crystal & symmetry & system & functional & result & observed \\
\hline
In$_4$As$_2$PSb & I$\bar{4}$ & +2% biaxial strain in the (001) plane & DFT (PBEsol) & lowest q = 0 optical phonon frequency ν$_{opt}$ (minus sign if imaginary) 48.92 cm^-1 & - \\
In$_3$Ga$_3$P$_4$Sb$_2$ & P3m1 & +4.5% shear strain between [11-20] and [1-100] & r2SCAN meta-GGA & lowest q = 0 optical phonon frequency ν$_{opt}$ (minus sign if imaginary) 27.80 cm^-1 & - \\
InGa4PAs4 & R3m & - & PET-OMAD-S+D3(BJ) (machine-learned potential) & lowest q = 0 optical phonon frequency ν$_{opt}$ (minus sign if imaginary) 33.51 cm^-1 & - \\
hafnium(IV) nitride (Hf$_3$N$_4$) & C2/m & -0.75% biaxial strain in the (001) plane & DFT (PBEsol) & lowest q = 0 optical phonon frequency ν$_{opt}$ (minus sign if imaginary) 95.99 cm^-1 & - \\
calcium oxide (CaO) & P6$_3$/mmc & -0.75% biaxial strain in the (0001) plane & r2SCAN+D4 & lowest q = 0 optical phonon frequency ν$_{opt}$ (minus sign if imaginary) 190.2 cm^-1; relative permittivity ε$_r$ (electronic contribution, averaged over directions) 3.603; n$_{avg}$ (long-wavelength limit, mean over directions) 1.898; Δn (n$_e$ − n$_o$) 0.043 & unstrained CaO (Fm-3m): electronic permittivity 3.28 (square of refractive index, labelled sodium D line), refractive index 1.838 (free lime in clinker) \\
dinickel germanide (Ni$_2$Ge) & P6$_3$/mmc & -1% biaxial strain in the (11-20) plane & PET-OMat-S (machine-learned potential) & lowest q = 0 optical phonon frequency ν$_{opt}$ (minus sign if imaginary) 85.66 cm^-1 & - \\
Rb$_2$TaCl$_3$F & Immm & - & HSE06 hybrid DFT & lowest q = 0 optical phonon frequency ν$_{opt}$ (minus sign if imaginary) 34.47 cm^-1 & - \\
BiSeI & C2/m & - & rev-vdW-DF2 & lowest q = 0 optical phonon frequency ν$_{opt}$ (minus sign if imaginary) 36.48 cm^-1 & - \\
MgCu$_2$GeTe$_4$ & I$\bar{4}$2m & at 4 GPa & DFT (PBEsol) & lowest q = 0 optical phonon frequency ν$_{opt}$ (minus sign if imaginary) 25.47 cm^-1 & - \\
MgCd2Be2Te5 & I-4m2 & +1.12% shear strain between [001] and [110] & DFT (PBEsol) & lowest q = 0 optical phonon frequency ν$_{opt}$ (minus sign if imaginary) 29.35 cm^-1; relative permittivity ε$_r$ (electronic contribution, averaged over directions) 7.652; n$_{avg}$ (long-wavelength limit, mean over directions) 2.766 & - \\
Rb3LaF6 & C2/m & - & r2SCAN meta-GGA & lowest q = 0 optical phonon frequency ν$_{opt}$ (minus sign if imaginary) -45.54 cm^-1; relative permittivity ε$_r$ (electronic contribution, averaged over directions) 1.996; n$_{avg}$ (long-wavelength limit, mean over directions) 1.413 & - \\
Sc$_2$MoAl$_2$Ga & C2/m & +1.8% shear strain between [010] and [100] & DFT (PBEsol) & lowest q = 0 optical phonon frequency ν$_{opt}$ (minus sign if imaginary) 124.2 cm^-1 & - \\
La$_3$AuS$_6$ & P$\bar{1}$ & - & PET-OMat-S (machine-learned potential) & lowest q = 0 optical phonon frequency ν$_{opt}$ (minus sign if imaginary) 25.68 cm^-1 & - \\
CdZn$_2$WAs$_4$ & I$\bar{4}$2m & on the lattice of MgZn2WAs4 & DFT (PBEsol) & lowest q = 0 optical phonon frequency ν$_{opt}$ (minus sign if imaginary) 38.61 cm^-1 & - \\
Ba2ZnF6 & P-3m1 & +1.5% uniaxial strain along [0001], other dimensions held & DFT (PBEsol) & lowest q = 0 optical phonon frequency ν$_{opt}$ (minus sign if imaginary) -68.49 cm^-1; relative permittivity ε$_r$ (electronic contribution, averaged over directions) 2.756; n$_{avg}$ (long-wavelength limit, mean over directions) 1.660; Δn (n$_e$ − n$_o$) -0.003 & - \\
Hf2TiMnAl3 & P6mm & -2% uniaxial strain along [11-20] & DFT (PBEsol) & lowest q = 0 optical phonon frequency ν$_{opt}$ (minus sign if imaginary) 114.9 cm^-1 & - \\
AlB2-type ScB2 & P6/mmm & - & HSE12s & lowest q = 0 optical phonon frequency ν$_{opt}$ (minus sign if imaginary) 431.7 cm^-1 & - \\
Ba$_2$AuAs & Fm$\bar{3}$m & - & DFT-LDA & lowest q = 0 optical phonon frequency ν$_{opt}$ (minus sign if imaginary) 58.67 cm^-1 & - \\
CdGaAlSSe$_3$ & P1 & +2% biaxial strain in the (001) plane & HSE12 & lowest q = 0 optical phonon frequency ν$_{opt}$ (minus sign if imaginary) 67.04 cm^-1 & - \\
Zr$_2$Fe$_2$Al & Immm & +3% uniaxial strain along [100], other dimensions held & HSE06 hybrid DFT & lowest q = 0 optical phonon frequency ν$_{opt}$ (minus sign if imaginary) 136.8 cm^-1 & - \\
CaInVF$_6$ & P312 & -0.75% uniaxial strain along [0001] & r2SCAN meta-GGA & lowest q = 0 optical phonon frequency ν$_{opt}$ (minus sign if imaginary) 48.61 cm^-1 & - \\
In$_2$Al$_2$PAs$_3$ & P$\bar{4}$m2 & -1% biaxial strain in the (110) plane & PBEsol+D4 & lowest q = 0 optical phonon frequency ν$_{opt}$ (minus sign if imaginary) 52.69 cm^-1 & - \\
In$_2$GaAlS$_4$ & I$\bar{4}$ & - & DFT (PBEsol) & lowest q = 0 optical phonon frequency ν$_{opt}$ (minus sign if imaginary) 38.99 cm^-1; relative permittivity ε$_r$ (electronic contribution, averaged over directions) 8.979; n$_{avg}$ (long-wavelength limit, mean over directions) 2.997 & - \\
InAl4AsSb4 & R3m & -1.5% uniaxial strain along [11-20] & DFT (PBEsol) & lowest q = 0 optical phonon frequency ν$_{opt}$ (minus sign if imaginary) 28.91 cm^-1 & - \\